Computed values

Formula; Symmetry; Case; Functional; Valence band maximum below the vacuum level [eV]
MgSiN2; P3m1; (11-20) surface, 9.3 Å film; PBE; 4.7
RbSbF6 (11-20) surface; R-3, rhombohedral; 11.6 Å thick; PBEsol; 9.6
AlNbO4 (010) surface; Pbcn, orthorhombic; 5.6 Å thick; r2SCAN; 7.8
AlTaO4 (001) surface; P2/c, monoclinic; 7.3 Å thick; HSE06@PBE; 7.9